Computed values

According to r2SCAN+rVV10, a-Ge-Te-In (36 at.% Te and 14 at.% In, balance Ge) (remark: a learned potential made the glass) has a volumetric mass density of 5.610 g/cm^3, a tensile modulus of 40.3 GPa, an average coordination number Z of 3.45, a mean bond length ⟨d⟩ of 2.679 Å and an E_form of 0.000212 eV per atom. At the r2SCAN+rVV10 level, amorphous silicon potassium sodium oxide (Si0.5K0.28Na0.22O1.25) (remark: a learned potential made the glass) shows a volumetric mass density of 2.368 g/cm^3, a tensile modulus of 38.4 GPa, a ⟨CN_cation⟩ of 4.86, a mean bond length ⟨d⟩ of 2.237 Å and an E_form of -2.70 eV per atom. According to r2SCAN+rVV10, amorphous zinc gallium tungsten oxide (Zn0.52Ga0.28W0.2O1.54) (remark: a learned potential made the glass) has a volumetric mass density of 5.701 g/cm^3, a tensile modulus of 71.3 GPa, a ⟨CN_cation⟩ of 4.47, a mean bond length ⟨d⟩ of 1.922 Å and an E_form of -1.90 eV per atom. According to r2SCAN, Co-Fe-P amorphous alloy (29 at.% Fe and 20 at.% P, balance Co) (remark: a learned potential made the glass) has a volumetric mass density of 7.758 g/cm^3, an average coordination number Z of 12.2, a mean bond length ⟨d⟩ of 2.516 Å and an E_form of -0.129 eV per atom. According to r2SCAN+rVV10, a-LaZrON (22.6 at.% La, 15 at.% Zr, 59.3 at.% O and 3.1 at.% N) (remark: a learned potential made the glass) has a volumetric mass density of 5.906 g/cm^3, a tensile modulus of 93.0 GPa, a ⟨CN_cation⟩ of 6.36, a mean bond length ⟨d⟩ of 2.347 Å and an E_form of -3.58 eV per atom. At the r2SCAN+rVV10 level, a-S-Ge-Ag (22 at.% Ge and 15 at.% Ag, balance S) (remark: a learned potential made the glass) shows a volumetric mass density of 3.732 g/cm^3, a tensile modulus of 27.8 GPa, an average coordination number Z of 3.10, a mean bond length ⟨d⟩ of 2.363 Å and an E_form of -0.173 eV per atom. According to r2SCAN+rVV10, amorphous boron germanium silicon zinc oxide (B0.58Ge0.18Si0.18Zn0.06O1.65) (remark: a learned potential made the glass) has a volumetric mass density of 2.450 g/cm^3, a tensile modulus of 33.2 GPa, a ⟨CN_cation⟩ of 3.42, a mean bond length ⟨d⟩ of 1.541 Å and an E_form of -2.39 eV per atom. At the r2SCAN+rVV10 level, amorphous silicon boron calcium oxide (Si0.72B0.22Ca0.06O1.83) (remark: a learned potential made the glass) shows a volumetric mass density of 2.168 g/cm^3, a tensile modulus of 50.6 GPa, a ⟨CN_cation⟩ of 3.88, a mean bond length ⟨d⟩ of 1.643 Å and an E_form of -2.90 eV per atom. At the r2SCAN+rVV10 level, amorphous Zr60Nb40 oxide (remark: a learned potential made the glass) shows a volumetric mass density of 5.160 g/cm^3, a tensile modulus of 109 GPa, a ⟨CN_cation⟩ of 6.15, a mean bond length ⟨d⟩ of 2.074 Å and an E_form of -3.31 eV per atom. At the r2SCAN+rVV10 level, amorphous Si64Ca28P8 oxide (remark: a learned potential made the glass) shows a volumetric mass density of 2.640 g/cm^3, a tensile modulus of 65.8 GPa, a ⟨CN_cation⟩ of 4.61, a mean bond length ⟨d⟩ of 1.909 Å and an E_form of -3.05 eV per atom. According to r2SCAN, Ti-Ca-Si-W amorphous alloy (24 at.% Ca, 12 at.% Si and 6 at.% W, balance Ti) (remark: a learned potential made the glass) has a volumetric mass density of 3.912 g/cm^3, an average coordination number Z of 11.8, a mean bond length ⟨d⟩ of 3.077 Å and an E_form of 0.0403 eV per atom. At the r2SCAN+rVV10 level, amorphous boron silicon germanium oxide (B0.44Si0.39Ge0.17O1.78) (remark: a learned potential made the glass) shows a volumetric mass density of 2.286 g/cm^3, a tensile modulus of 38.2 GPa, a ⟨CN_cation⟩ of 3.55, a mean bond length ⟨d⟩ of 1.550 Å and an E_form of -2.55 eV per atom.